Crystal  Space group  Functional  Calculated energy gap including spin-orbit interaction [eV]
Ba16BiAl31O64  P1  HSE06  4.63